DFT results

## Bi2Se2Te, point defect S_{Se} (3-fold site) in a sheet, S doping level: 25%
sX-LDA results
calculated max. energy gap near E_F: 1.215 eV
calculated HOMO-LUMO gap: 1.215 eV